r²SCAN + harmonic transition-state theory gives near-interfacial oxygen vacancy in the GeO₂/Ge(001) system (0.6 Å into the amorphous GeO2 from interface 1, total charge 0, reaction: among the atoms of Ge-Ge + NH3, a step that breaks N-H and forms Ge-H) (remark: one path at one site in one model; a more direct path may be much lower; an end point may not be fully relaxed; the path dips below its start; only H's modes are counted; no tunnelling; not checked against measurements) a H/D KIE for the forward step at 125 °C of 4.7 and a H/D KIE for the forward step at 400 °C of 2.5.

r²SCAN + harmonic transition-state theory gives V_O near the interfaces of a HfO₂/SiO₂ bilayer on Si(110) (2.0 Å into the amorphous SiO2 from interface 3, the second interface of SiO2 with HfO2, total charge +1, reaction: H in the O vacancy → the vacancy + H on a nearby anion) (remark: one path at one site in one model; only H's modes are counted, with one too many at the saddle; no tunnelling; not checked against measurements) a H/D KIE for the forward step at 125 °C of 0.9 and a H/D KIE for the forward step at 400 °C of 1.0.

r²SCAN + harmonic transition-state theory predicts that a Si dangling bond (backed by two Si and one Ge, a centre of the Pb family) near the interface of SiO₂ on Si₀.₇₅Ge₀.₂₅(001) pseudomorphic to Si (0.9 Å into the Si0.75Ge0.25 from interface 1, total charge +1, reaction: Si-H → H in one of that atom's back bonds) (remark: one path at one site in one model; a carrier stays in the bands, so the reacting atoms have another charge; only H's modes are counted, with one too many at the saddle; no tunnelling; the same calculation in HSE06 missed its lab check) has a H/D KIE for the forward step at 125 °C of 1.0 and a H/D KIE for the forward step at 400 °C of 1.0.

r²SCAN + harmonic transition-state theory gives a dangling bond on an As atom bonded to two Ga and one As, near the interface of Al₂O₃ deposited on the As-terminated GaAs(001) surface (1.6 Å into the GaAs from interface 2, the lower As-terminated (001) face of GaAs against Al2O3, total charge +1, reaction: As-H + H in a bond of the channel → bare As + H2) (remark: one path at one site in one model; a route with other bond changes is lower; the bonds that change differ from those named; an end point may not be fully relaxed; only H's modes are counted, with one too many at the saddle; no tunnelling; not checked against measurements) a H/D KIE for the forward step at 125 °C of 1.8 and a H/D KIE for the forward step at 400 °C of 1.3.

r²SCAN + harmonic transition-state theory predicts that a Si dangling bond (backed by three C) near the interface of nitrided SiO2 on the polar faces of 4H-SiC (0.7 Å into the 4H-SiC from interface 1, the Si face, (0001), of 4H-SiC against nitrided SiO2, total charge 0, reaction: Si-H + HF → Si-F + H2) (remark: one path at one site in one model; only H's modes are counted; no tunnelling; not checked against measurements) has a H/D KIE for the forward step at 125 °C of 3.1 and a H/D KIE for the forward step at 400 °C of 2.1.

r²SCAN + harmonic transition-state theory predicts that an unsaturated bond on a Si atom bonded to three O atoms, close to the interface of SiO₂ on Si(110) (4.3 Å into the amorphous SiO2 from interface 2, total charge 0, reaction: Si-H + H′2 → Si-H′ + HH′) (remark: one path at one site in one model; only H's modes are counted; no tunnelling; the same calculation in HSE06 missed its lab check) has a H/D KIE for the forward step at 125 °C of 1.8, a H/D KIE for the forward step at 400 °C of 1.9, a factor by which the reverse reaction is faster with hydrogen than with deuterium at 125 °C of 1.7 and a factor by which the reverse reaction is faster with hydrogen than with deuterium at 400 °C of 1.9.

r²SCAN + harmonic transition-state theory gives a germanium dangling bond with two Si back-bonds and one Ge back-bond near the SiO₂/Si₀.₂₅Ge₀.₇₅(001) interface, Si₀.₂₅Ge₀.₇₅ relaxed (0.9 Å into the Si0.25Ge0.75 from interface 1, total charge 0, reaction: Ge-H + HF → Ge-F + H2) (remark: one path at one site in one model; an end point may not be fully relaxed; only H's modes are counted; no tunnelling; not checked against measurements) a H/D KIE for the forward step at 125 °C of 4.0, a H/D KIE for the forward step at 400 °C of 2.5, a factor by which the reverse reaction is faster with hydrogen than with deuterium at 125 °C of 2.6 and a factor by which the reverse reaction is faster with hydrogen than with deuterium at 400 °C of 2.2.

r²SCAN + harmonic transition-state theory predicts that a regular silicon–nitrogen bond near the interface of Si₃N₄ on the polar faces of Al₀.₂₅Ga₀.₇₅N (1.1 Å into the amorphous Si3N4 from interface 2, the N face, (000-1), of Al0.25Ga0.75N against Si3N4, total charge 0, reaction: Si-N + H2O → Si-OH + H-N) (remark: one path at one site in one model; the bonds that change differ from those named; an end point may not be fully relaxed; may include a change elsewhere in the stack; more than one step, with one saddle converged; only H's modes are counted, with one too many at the saddle; no tunnelling; not checked against measurements) has a H/D KIE for the forward step at 125 °C of 1.3 and a H/D KIE for the forward step at 400 °C of 1.2.